face-centered cubic platinum(001) slab, slab thickness = 6.0 Å
functional: GGA-PBE
surface energy γ: 1.9 J/m²
expt.: Pt (Fm-3m): mean surface energy = 2.28 J/m² (at the melting point)

zinc tin antimonide(001) slab (P-4m2, No. 115), slab thickness = 14.1 Å
functional: GGA-PBEsol
work function Φ: 4.6 eV

InN4ScY2 (I-4m2, No. 119), Y_{Sc}×, 32-atom supercell, referenced to the pure elements
functional: r²SCAN
E_f: 0.2 eV

rock-salt SnAs (Fm-3m), (001) surface, 14.3 Å film
functional: WC
work function Φ: 4.3 eV